DFT results

| compound | symmetry | case | functional | depth of the highest occupied state below the vacuum level in an isolated layer [eV] | work function difference ΔΦ between the two faces of a free-standing layer [eV] | calculated E_g(monolayer) − E_g(bulk) [eV] | net magnetic moment per unit area of a freestanding monolayer [μB per nm²] | energy per unit area required to peel a layer from the bulk [meV Å⁻²] |
|---|---|---|---|---|---|---|---|---|
| GdB | R3̄m, no. 166 | - | r2SCAN+rVV10 | 3.68 | 0.00 | 0.00 | 170.8 | 113.6 |
| Y₃C₂ | P3̄m1, no. 164 | orbitals: C Y | r2SCAN+D4 | 3.73 | 0.00 | 0.00 | 0 | 84.1 |
| Gd₂C | R3̄m, no. 166 | - | r2SCAN+rVV10 | 3.58 | 0.00 | 0.00 | 143.4 | 92.8 |
| In₃Te₄ | R3̄m, no. 166 | orbitals: In Te | r2SCAN+rVV10 | 5.09 | 0.00 | 0.00 | 0 | 18.3 |